## Na2BaTa2O7 [I4/mmm]
r2SCAN+rVV10 results
remark: with most of the surface rearranged
share of the equilibrium shape on {001}: 46 %

## chalcopyrite copper aluminum sulfide
r2SCAN results
share of the equilibrium shape on {001}: 0.0 %